Formula	Symmetry	System	Method	Remark	Result
(110)-oriented NbNi2Al3 surface	P4/mmm	d_slab = 6.0 Å	WC	-	density of states within about 0.2 eV of the Fermi energy 0.651 states/eV per atom
KTaO3	Pm-3m	Sr substituting for K, 25% Sr	DFT (r2SCAN)	-	cell length a 4.000 Å; average of the 12 shortest interatomic distances from the doping site 2.789 Å; change in average atomic volume 0.739 %
Ag4TeO5	I4/m	-	HISS	-	computed smallest valence-to-conduction band gap at the same k-point 1.556 eV
Ga4Al2P3As3	Pm	neutral antisite P on the As sublattice (site 2 of 3), 24-atom supercell, elemental reference states	SOGGA11	doubtful: it includes the strain energy of another functional's geometry	defect formation energy -0.26 eV
Sr2PtPd3Si4	C222	-	DFT (r2SCAN)	-	density of states within about 0.4 eV of the Fermi energy 0.444 states/eV per atom
NiCu7	P2/m	-	vdW-DF-C09	-	density of states within about 0.4 eV of the Fermi energy 0.440 states/eV per atom
ZrRh2	Pnma	-	MACE-MPA-0 (machine-learned potential)	-	bulk modulus B0 197 GPa
(100)-oriented ZrSbSe surface	Immm	d_slab = 7.5 Å	PET-OMAD-S (machine-learned potential)	-	surface energy σ 1.08 J/m²
Ag3In4Sn	P3m1	Sb substituting for Sn, 1 in 4	DFT (r2SCAN)	doubtful: the cells may differ in a second way, such as a distortion that only some of them made, so their differences needn't come from the stated change	cell length a 3.156 Å; c-axis length 21.53 Å; average of the 12 shortest interatomic distances from the doping site 3.466 Å; change in average atomic volume 1.516 %
PdAgZnIn	F-43m	-	DFT-PBEsol	without LO-TO splitting	highest phonon wavenumber at q = 0 (without LO–TO splitting) 160 cm⁻¹
(110)-oriented La2AgP2O surface	C2/m	d_slab = 12.1 Å	hybrid DFT (HSE06)	-	electron affinity (EA) 2.16 eV
(110)-oriented La2Ni surface	C2/m	d_slab = 3.5 Å	hybrid DFT (HSE06)	-	computed band gap Eg 0.00 eV
Ba2SrLu4O9	R32	-	DFT-PBEsol	-	formation enthalpy -3.28 eV/atom
gamma-TiAl	P4/mmm	Sn substituting for Ti, 1 in 16	DFT-PBEsol	-	substitutional energy 0.80 eV
LuSeO3Cl	Pnma	(010) surface, 10.2 Å film	hybrid DFT (HSE06)	-	electron affinity (EA) 2.39 eV
SrPd3Ga	P4/nmm	-	hybrid DFT (HSE06)	doubtful: it includes the strain energy of another functional's geometry	formation enthalpy -0.75 eV/atom
AgNbO3	P21/c	-	SG4	doubtful	directionally averaged hole effective mass (harmonic mean) 2.108 m_0
MgZnS2	P3m1	(11-20) surface, 3.9 Å film	HSE12	-	computed band gap Eg 4.79 eV
Sc4PtCu2Al	R-3m	(11-20) surface, 11.5 Å film	hybrid DFT (HSE06)	-	computed band gap Eg 0.00 eV
ordered InP0.5As0.25Sb0.25	Cm	neutral interstitial Cu, 32-atom supercell, elemental reference states	r²SCAN+D3(BJ)	doubtful: it includes the strain energy of another functional's geometry	defect formation energy 1.66 eV
V2WMo2	R-3m	-	DFT-PBEsol	-	formation enthalpy -0.12 eV/atom
TiV3Pd8	C2/m	-	DFT (r2SCAN)	-	density of states within about 0.4 eV of the Fermi energy 0.787 states/eV per atom; VPd2–TiPd2 mixing energy (Immm endmembers as reference) 3.789 meV per atom
LaVNiP2	I-4m2	neutral La vacancy defect, 25-atom supercell, elemental reference states	MACE-MPA-0 (machine-learned potential)	-	defect formation energy 3.27 eV
CoPd2Al3	P4/mmm	substitutional Au on the Co site, on 1 of 4 sublattice sites	DFT-PBEsol	-	substitutional energy 0.75 eV